Q: What does r²SCAN+rVV10 give for rhombohedral RbTbS₂ (101̄4) on hexagonal MoSe₂ (0001)?
A: The work of separation is 0.337 J m-2, the shortest distance across the interface is 3.49 angstrom and the interface dipole (ID) is -0.376 eV.

Task: estimate the r²SCAN+rVV10 result for orthorhombic WP₂ (010) on cubic Mo₃Si (100).
Answer: work of separation 3.22 J m-2, shortest distance across the interface 2.34 angstrom and Φ(WP₂) − Φ(Mo₃Si) 0.967 eV

Task: estimate the r²SCAN+rVV10 result for cubic Au (100) on tetragonal CuBSe₂ (110) (remark: this method failed a lab check: work of separation).
Answer: work of separation 1.02 J m-2

Task: estimate the r²SCAN+rVV10 result for Fm-3m Pd(100) on Fm-3m HoS(100).
Answer: work of separation 3.33 J m-2, shortest distance across the interface 2.85 angstrom and Φ(Pd) − Φ(HoS) 2.77 eV

Q: What does r²SCAN+rVV10 give for the interface between Fe (110) and TiN (110)?
A: The work of separation is 3.73 J m-2, the W_ad (capped at 2γ_metal) is 3.73 J m-2, the equilibrium contact angle is 71.7 ° and the equilibrium interfacial distance d_0 is 1.96 angstrom.

Task: estimate the r²SCAN+rVV10 result for tetragonal MoO₂ (101) on tetragonal Bi₂MgO₆ (101) (remark: this method failed a lab check: work of separation).
Answer: work of separation 5.07 J m-2

Q: What does r²SCAN+rVV10 give for orthorhombic Mo₂C (010) on tetragonal FePt (101)?
A: The work of separation is 4.18 J m-2, the shortest distance across the interface is 1.98 angstrom and the Φ(Mo₂C) − Φ(FePt) is -0.323 eV.

Task: estimate the r²SCAN+rVV10 result for monoclinic Gd₃BiO₃ (201̄) on cubic BaSnO₃ (100), lattice match 3.
Answer: work of separation 2.01 J m-2, shortest distance across the interface 2.21 angstrom and interface dipole (ID) 0.707 eV

Task: estimate the r²SCAN+rVV10 result for cubic Al (111) on orthorhombic SrV₂O₆ (001) (remark: this method failed a lab check: work of separation).
Answer: work of separation 1.18 J m-2

Q: What does r²SCAN+rVV10 give for cubic GeTe (100) on trigonal CdAs₂O₆ (101̄0), lattice match 2?
A: The work of separation is 0.824 J m-2, the shortest distance across the interface is 1.72 angstrom and the interface dipole (ID) is -1.17 eV.

Task: estimate the r²SCAN+rVV10 result for cubic MgSe (100) on tetragonal Ca₂ZnN₂ (001).
Answer: work of separation 0.693 J m-2, shortest distance across the interface 2.00 angstrom and interface dipole (ID) 1.33 eV

Task: estimate the r²SCAN+rVV10 result for cubic NdZn (111) on rhombohedral Sr₂NBr (101̄4) (remark: this method failed a lab check: work of separation).
Answer: work of separation 1.03 J m-2

Q: What does r²SCAN+rVV10 give for I4/mmm TiGa3(001) on P4/nmm TmOI(001) (remark: this method failed a lab check: work of separation)?
A: The work of separation is 0.662 J m-2.

Q: What does r²SCAN+rVV10 give for cubic FeRh (100) on tetragonal YSi₂ (001)?
A: The work of separation is 4.20 J m-2, the shortest distance across the interface is 2.25 angstrom and the Φ(FeRh) − Φ(YSi₂) is -0.357 eV.

Task: estimate the r²SCAN+rVV10 result for tetragonal MgAs₄ (100) on tetragonal CuInS₂ (110).
Answer: work of separation 0.709 J m-2, shortest distance across the interface 2.36 angstrom and interface dipole (ID) -0.460 eV

Task: estimate the r²SCAN+rVV10 result for cubic Ag (110) on tetragonal Ga₂AsP (100) [zincblende (110)] (remark: this method failed a lab check: work of separation).
Answer: work of separation 1.31 J m-2

Q: What does r²SCAN+rVV10 give for monoclinic Bi₂In₄S₉ (001) on cubic TbNiSb (110)?
A: The work of separation is 1.42 J m-2, the shortest distance across the interface is 2.27 angstrom and the interface dipole (ID) is 1.08 eV.

Task: estimate the r²SCAN+rVV10 result for cubic TbMg (100) on orthorhombic CsPbBr₃ (010) (remark: this method failed a lab check: work of separation).
Answer: work of separation 1.88 J m-2

Q: What does r²SCAN+rVV10 give for the interface between Pt (001) and polar orthorhombic hafnia-type ZrO₂ (110) (remark: this method failed a lab check: a work of adhesion's change between two substrates)?
A: The work of separation is 1.68 J m-2, the W_ad (capped at 2γ_metal) is 1.68 J m-2 and the equilibrium contact angle is 109 °.

Task: estimate the r²SCAN+rVV10 result for tetragonal MgGeP₂ (100) on hexagonal K₃Sb (0001).
Answer: work of separation 0.874 J m-2, shortest distance across the interface 2.57 angstrom and interface dipole (ID) 2.73 eV

Task: estimate the r²SCAN+rVV10 result for orthorhombic Si₂CN₄ (100) on orthorhombic SrCaSn (100).
Answer: work of separation 1.45 J m-2, shortest distance across the interface 2.28 angstrom and interface dipole (ID) 1.80 eV

Task: estimate the r²SCAN+rVV10 result for cubic Al (100) on tetragonal HfSiS (001).
Answer: work of separation 0.635 J m-2, shortest distance across the interface 2.50 angstrom and Φ(Al) − Φ(HfSiS) -0.499 eV

Task: estimate the r²SCAN+rVV10 result for tetragonal YSi₂ (001) on hexagonal WC (101̄0).
Answer: work of separation 3.60 J m-2, shortest distance across the interface 1.90 angstrom and Φ(YSi₂) − Φ(WC) -0.897 eV

Task: estimate the r²SCAN+rVV10 result for P4/mmm FePt(100) on R3c BiAlO3(11-20) (remark: this method failed a lab check: work of separation).
Answer: work of separation 2.23 J m-2